Computed values

HfGeF8 [C2/c, No. 15] by r2SCAN+rVV10 → density 5.71 g/cm³, energy above competing phases 69 meV/atom, cohesive energy 5.06 eV/atom
andalusite (Al2SiO5) by r2SCAN → density 3.15 g/cm³, energy above competing phases -4 meV/atom, cohesive energy 6.46 eV/atom; vs measured: density 3.2 g/cm³ (andalusite, approximate)
BaHfSeS2 [Pnma, No. 62] by r2SCAN+rVV10 → density 6.02 g/cm³, energy above competing phases 20 meV/atom, cohesive energy 5.63 eV/atom
Nb2MoO6 [P21/c] by r2SCAN → density 6.06 g/cm³, energy above competing phases 53 meV/atom, cohesive energy 6.49 eV/atom
Mn3FeV2F12 [P2, No. 3] by r2SCAN+U → density 4.08 g/cm³, energy above competing phases 40 meV/atom
ZrSbAs [P4/mmm] by r2SCAN+rVV10 → density 6.71 g/cm³, energy above competing phases 304 meV/atom, cohesive energy 4.54 eV/atom, states at Fermi level 0.35 per eV per atom
Ti3NbAs5 [Cc, No. 9] by r2SCAN+rVV10 → density 6.00 g/cm³, energy above competing phases 126 meV/atom, cohesive energy 4.90 eV/atom, states at Fermi level 0.52 per eV per atom
Al3C2N [P2_1/m, No. 11] by r2SCAN → density 2.96 g/cm³, energy above competing phases 84 meV/atom, cohesive energy 5.72 eV/atom
CoSbO2(PO4) [P2_1/c, No. 14] by r2SCAN+U+rVV10 → density 5.07 g/cm³, energy above competing phases 59 meV/atom
Sc6Mn3Ni6RuGa2 [C2/m, No. 12] by r2SCAN → density 6.39 g/cm³, energy above competing phases 48 meV/atom, cohesive energy 4.56 eV/atom, states at Fermi level 0.65 per eV per atom
CsEuMgF6 [Imma] by r2SCAN+rVV10 → density 4.83 g/cm³, energy above competing phases 61 meV/atom, cohesive energy 4.87 eV/atom
Mn2Ni3Si3 [P2_1/m, No. 11] by r2SCAN → density 6.39 g/cm³, energy above competing phases 59 meV/atom, cohesive energy 4.76 eV/atom, states at Fermi level 0.35 per eV per atom
CrCoAl2 [P4/mmm] by r2SCAN → density 5.28 g/cm³, energy above competing phases 29 meV/atom, cohesive energy 4.20 eV/atom, states at Fermi level 0.25 per eV per atom
Ti2WMn2C2 [I4/mmm, No. 139] by PBEsol → density 8.79 g/cm³, energy above competing phases 70 meV/atom, states at Fermi level 0.59 per eV per atom
Ti2OSe2 [P-1, No. 2] by r2SCAN+rVV10 → density 5.09 g/cm³, energy above competing phases 87 meV/atom, cohesive energy 5.53 eV/atom, states at Fermi level 0.27 per eV per atom
cupric oxide (CuO) [P3_121, No. 152] by r2SCAN+U → density 6.81 g/cm³, energy above competing phases 81 meV/atom; vs measured: CuO (monoclinic, C2/c): density 6.4 g/cm³ (298 K)